Computed values

Compound & Case & Functional & Remark & Initial-state ΔBE(O 1s) range across like atoms (max − min) [eV] \\
\hline
amorphous Al2O3 surface at a coverage of 7.2 F atoms per nm² & O atom (bonded to Ru; one of 3 alike) of intact adsorbed RuO4, 0.90 nm⁻² coverage & r2SCAN on r2SCAN+rVV10 geometries & one small patch, and a learned potential made the glass; the surface is metastable, as it has a lower form & 0.12 \\